When Ba2AlSiP [P2_1/m, monoclinic] is calculated with r2SCAN, the bulk modulus K is 31 GPa.
We ran PET-MAD-S 1.6 (machine-learned potential) on ordered Ba0.8Sr0.2Te [R-3m, rhombohedral] and found that its bulk modulus K is 31 GPa.
We ran MACE-MPA-0 (machine-learned potential) on DyInCu3Au [R3m, rhombohedral] and found that its bulk modulus K is 100 GPa.
When ScYAl2O6 [P-3m1, trigonal] is calculated with SevenNet-l3i5+D3(BJ) (machine-learned potential), the bulk modulus K is 186 GPa.
We ran r2SCAN on Al3N2As [I-4m2] and found that its bulk modulus K is 143 GPa.
We ran PBEsol on Sr2Mg2ZnCu3Si4 [Cm, monoclinic] and found that its bulk modulus K is 73 GPa.
We ran r2SCAN on MgYRh2Ga2 [P-3m1, trigonal] and found that its bulk modulus K is 109 GPa.
We ran PBEsol on Mg3TeSe2 [Immm, orthorhombic] and found that its bulk modulus K is 59 GPa.